First-principles data

- monoclinic MgB2O4 (magnesium metaborate) (P2_1/c), gap: G0W0: the Bethe-Salpeter equation (on r2SCAN's bands, from G0W0's gap) calculated photon energy of the first bright exciton (counted from G0W0's gap) 8.93 eV